First-principles data

compound & symmetry & case & functional & remark & result \\
\hline
gas-phase dissociative electron attachment e⁻ + Ni(OH)(hfac) → Ni(hfac) + OH⁻ & - & hfac: hexafluoroacetylacetonato & r²SCAN-D4//ωB97X-D3(BJ) & not checked against measurements & thermochemical threshold energy at 0 K 1.93 eV \\
O vacancy with added 2 H near the interface of SiO2 on the polar faces of 4H-SiC & - & 5.0 Å into the amorphous SiO2 from interface 1, the Si face, (0001), of 4H-SiC against SiO2 & HSE & one site in one model; not checked against measurements & passivation reaction energy (negative if exothermic) exchanging atoms with H2 molecules (Fermi level at mid-gap of 4H-SiC) -1.47 eV \\
gaseous PdCl2(cod) & - & name: dichloro(1,5-cyclooctadiene)palladium & ωB97M-V//ωB97X-D3(BJ) & - & Cl 3p share of the orbital emptied by vertical ionization 80 %; Pd 4d share of the orbital emptied by vertical ionization 13 %; C 2p share of the orbital emptied by vertical ionization 5 %; root-mean-square radius of the orbital emptied by vertical ionization 1.8 Å \\
bare (111)-oriented copper surface & - & C atom (bonded to 2 C and Si) of intact adsorbed SiPh(OMe)3, coverage 0.67 per nm² & PBEsol ΔSCF on r²SCAN+rVV10 geometries & not checked against measurements & core-level C 1s binding-energy shift (relative to C bonded to 2 C and Si in gaseous SiPh(OMe)3, after adding the adsorbate-free surface's work function) -0.59 eV \\
Ru(0001) with no preadsorbed species & - & loss peak (mostly the antisymmetric deformation of CH3 bonded to N) in the infrared difference spectrum (after less before, reacting groups only, field normal to the surface, 20 cm-1 line width) of the step NMe2* → MeN=CH2* + H* (earlier: NMe2 is adsorbed alone), 1.0 nm² cell & r²SCAN+rVV10 & not checked against measurements; the product may have lower forms & infrared intensity lost (per cell, as that of one line of the same height) 4.2 km/mol \\
(0001) surface of β-Si$_3$N$_4$ covered with 6.0 F/nm² and 6.0 NH/nm² & - & ligand transfer F* + In(CH3)3 → CH3* + InF(CH3)2, which hands CH3 to a top Si atom (originally bonded to 3 N and 1 F), 1.50 nm² cell & transition-state theory on RPBE//r²SCAN+rVV10 & r2SCAN+rVV10 missed its lab check on barriers; a higher saddle may lie on the way & log10 of the rate of crossing the barrier in s⁻¹ (from the gas at 1 Torr, per free site, 150 °C) -31.6; log10 of the rate of crossing the barrier in s⁻¹ (from the gas at 1 Torr, per free site, 250 °C) -25.8; log10 of the rate of crossing the barrier in s⁻¹ (from the gas at 1 Torr, per free site, 350 °C) -21.9 \\
YAG (Y$_3$Al$_5$O$_{12}$) & Ia-3d, #230 & iron incorporated on the yttrium sublattice (Fe$_{\mathrm{Y}}$) & r²SCAN & - & unpaired electrons (charge +1) 4; unpaired electrons (charge 0) 5; unpaired electrons (charge -1) 4; unpaired electrons (charge -2) 3; local moment on the Fe atom (charge +1, in its PAW sphere) 3.67 μB; local moment on the Fe atom (charge 0, in its PAW sphere) 4.12 μB \\
trimethylsilylated amorphous SiO$_2$ (2.1 OSi(CH3)3 nm⁻², 2.1 OH nm⁻²) & - & etch step (*O)3Si(OSi(CH3)3) + HF(g) + HF(g) → (*O)2SiF(OSi(CH3)3) + *OH + HF(g) (HF breaking the Si-O back bond, with a second HF as the proton's relay), at the Si that starts bonded to O at 1.60, O at 1.60, O at 1.66 and O at 1.66 Å, whose 1.66 Å bond breaks, 1.45 nm² cell & HSE06-D3(BJ)//r²SCAN+rVV10 & not checked against measurements; one patch of a glass that a learned potential made; one site of one small amorphous model; the reference surface relaxed to a lower form & co-adsorption energy of both molecules before reaction (negative if bound) -0.91 eV; reaction energy (from the separated reactants to the separated products) -0.76 eV; reaction energy (from the separated reactants to the separated products, at the best site found) -1.37 eV; reaction energy (from the separated reactants to the adsorbed products, before desorption) -1.27 eV \\
oxidation of Si(OH)$_3$-H at its Si-H bond by NH$_3$-containing aqueous H$_2$O$_2$ & - & 3 further explicit waters, etchant at 1 mol/L, its parts already together, multistep oxidation & r²SCAN-D4/SMD//B3LYP-D4 & this method missed its lab check & Gibbs energy of the reactant complex relative to the separated reactants (25 °C) 0.5 kJ/mol; Gibbs energy of the first transition state relative to the separated reactants (Si-O forms, 25 °C) 39.8 kJ/mol; Gibbs energy of the intermediate relative to the separated reactants (adduct, 25 °C) 23.4 kJ/mol; Gibbs energy of the second transition state relative to the separated reactants (H-O forms, Si-H breaks, O-O breaks and H transfer, 25 °C) 32.0 kJ/mol; Gibbs energy of the product complex relative to the separated reactants (25 °C) -429.0 kJ/mol \\
corundum (Al$_2$O$_3$) & - & nickel in an interstitial position (Ni$_{\mathrm{i}}$), net spin 2 μB at charge +2 and 1 μB at charge +1 & r²SCAN & such energies were too low in their lab check & vertical emission energy if radiative (electron capture at charge +2) 1.85 eV; vertical photoionization energy (electron release from charge +1) 4.82 eV; vertical emission energy if radiative (hole capture at charge +1) 2.33 eV; vertical photoionization energy (hole release from charge +2) 5.30 eV \\
gas-phase dissociative ionization e⁻ + Hf(OMe)3(OSiMe3) → Hf(OMe)3⁺ + OSiMe3 + 2 e⁻ & - & - & PBE0-D3(BJ)//ωB97X-D3(BJ) & not checked against measurements & thermochemical threshold energy at 0 K 11.75 eV \\
SiO2 on diamond(111) & - & Si atom (bonded to 4 O at 1.60 to 1.61 Å; 1.3 Å into the amorphous SiO2 from the interface) in a stack & r²SCAN ΔSCF on HSE06 geometries & atoms' shifts narrowly missed their lab check; one small model of the interface; the frozen core made Si's shifts 12% too large in test molecules & core-level Si 2p binding-energy shift (relative to the mean line inside the amorphous SiO2) -1.66 eV \\